Simulation summary

crystal  symmetry  theory  E_f [eV per atom]
ThNi2In  Fm-3m  r2SCAN  -0.3
Ca2BiVO6  Cmc21  r2SCAN  -2.7
LaMnSbO  P4/nmm  r²SCAN+rVV10  -2.0
lisitsynite (KSi2BO6)  -  r2SCAN  -2.9